Calculated properties

1. 8-cation-layer unsupported (100) slab of anatase TiO2 (space group I41/amd), 2×1 slab, coverage of 7 HF per 72 Å² on each face: r²SCAN+rVV10 (remark: not checked against measurements; these methods wrongly put other TiO2 phases below rutile) E − E(bulk P42/mnm rutile + free HF) at 0 K -265.0 meV per cation, E_rel of the parent bulk (ref. bulk rutile, P42/mnm) -4.3 meV per cation